Mn substituting for Ni at the Σ9 (221)[1-10] symmetric tilt grain boundary in CsCl-type NiAl, 4.06 solute atoms per nm² by LDA + Landauer transport (remark: the same calculation in r2SCAN missed its lab check on pure metals' clean boundaries; a lower structure may exist; the functionals differ widely on the added resistance; what a magnetic solute adds depends strongly on the functional; may not be converged) => spin-up areal resistance 2.03 fΩ m², RA_↓ 2.35 fΩ m²
fcc Ir Σ9 (221)[1-10] symmetrical tilt grain boundary containing Co, substituted for Ir, areal solute concentration 2.25 atoms/nm² by r²SCAN + Landauer transport (remark: this method missed its lab check on pure metals' clean boundaries; the functionals differ widely on the added resistance; what a magnetic solute adds depends strongly on the functional; may not be converged) => spin-up areal resistance 1.59 fΩ m², RA_↓ 1.45 fΩ m²
TaN (21-34) twin boundary (WC type) by r²SCAN + Landauer transport (remark: this method missed its lab check on pure metals' clean boundaries; a lower structure may exist; sensitive to the cell, as the crystal has few channels) => spin-up areal resistance 332 fΩ m², RA_↓ 192 fΩ m²
Mn substituting for Co at the Σ5 (310)[001] symmetric tilt grain boundary of fluorite CoSi<sub>2</sub>, solute concentration per unit boundary area: 1.12 nm⁻² by PBEsol + Landauer transport (remark: the same calculation in r2SCAN missed its lab check on pure metals' clean boundaries; a lower structure may exist; what a magnetic solute adds depends strongly on the functional; may not be converged) => spin-up areal resistance 4.58 fΩ m², RA_↓ 4.91 fΩ m²